Calculated properties

Compound & Symmetry & Case & Method & Remark & Mean atomic volume [Å³ per atom] \\
\hline
tetragonal CaCu2O4 & I41/a & - & r2SCAN & - & 11.0 \\
rhombohedral HfZrCN & R3m & biaxially strained by -3.6% in the (10-10) plane & PBEsol & - & 11.4 \\
WMoO6 & P4mm & -1% biaxial strain in the (001) plane & LDA & - & 13.5 \\
trigonal W3MoS7Se & P3m1 & - & PBE+D3(BJ) & - & 17.7 \\
trigonal MgSn2SSe2 & P-3m1 & - & r2SCAN & - & 24.3 \\
cubic TaGe & F-43m & - & PBE & - & 25.0 \\
Pb6SeS5 & C2/m & -0.75% biaxial strain in the (010) plane & PET-OMat-S (machine-learned potential) & - & 27.3 \\
rhombohedral TaVSe2 & R-3m & - & SevenNet-l3i5 (machine-learned potential) & doubtful: it relaxed to a cell whose proportions differ from the given one's by over 8% & 16.7 \\
rhombohedral GeHf5N8 & R-3m & - & PBEsol & - & 12.5 \\
tetragonal In5AlN6 & P-4m2 & - & PBEsol & - & 14.6 \\
hexagonal TaW2B6 & P6/mmm & - & MACE-MPA-0 (machine-learned potential) & - & 8.9 \\
rhombohedral NiZnNI & R3m & - & PBE & - & 17.8 \\
orthorhombic Ag2CuSn & Pmm2 & - & PBE & - & 17.9 \\
tetragonal Pb2HfTiO6 & I4mm & pressurized to 5 GPa & r2SCAN & - & 12.9 \\
trigonal InScAl2N4 & P3m1 & biaxially strained by +2% in the (10-10) plane & PBE & - & 13.3 \\
Ga3SbN4 & Amm2 & - & GFN1-xTB (tight binding) & doubtful: it relaxed to a cell whose proportions differ from the given one's by over 8% & 13.3 \\